Calculated properties

When TiMo₂Co (Imm2) (ferromagnetic alignment) is calculated with DFT (PBEsol), the V/N is 14 A^3/atom.